DFT results

According to r2SCAN meta-GGA, an O atom (bonded to 2 In and 2 Zn; 3.06 Å from the defect) at interstitial H (charge -1; as a hydroxyl; nearest metals In at 2.5 Å, In at 2.7 Å, Zn at 2.7 Å, In at 2.7 Å and In at 2.9 Å) in amorphous InGaZnO₄ with a low mass density of 5.53 g cm⁻³ (remark: such values missed their lab check; a learned potential made the glass; metals trap two of the electrons, and in HSE06 such forms are almost never as stable as charge +1; includes a lasting rearrangement of the glass) has a nuclear quadrupole coupling constant C_Q of ¹⁷O of -2.30 MHz and an asymmetry parameter η of the electric field gradient tensor of 0.84.

According to GGA-PBEsol, (In, Ta) co-doped monoclinic HfO₂ (P21/c) with 6.25% In and 6.25% Ta on the cation sites (σ = 0, single SQS configuration, Hf₂₈In₂Ta₂O₆₄) has a mean static relative permittivity at constant strain of 18.8, a lowest principal static κ at fixed strain of 15.4, an intermediate principal static dielectric constant at constant strain of 19.6 and a maximum principal static dielectric constant, strain-clamped of 21.5.